Calculated properties

At the DFT-PBEsol level, randomly placed B atoms on C sites in TaC (Fm-3m) (2.9 per 100 lattice sites, or 6% of the C sites) shows a typical distance from B to the nearest B of 4.74 Å, a typical distance from B to the nearest C of 3.14 Å, a typical distance from B to the nearest Ta of 2.24 Å, a typical distance from C to the nearest C of 3.14 Å, a typical distance from C to the nearest Ta of 2.22 Å and a typical distance from Ta to the nearest Ta of 3.13 Å.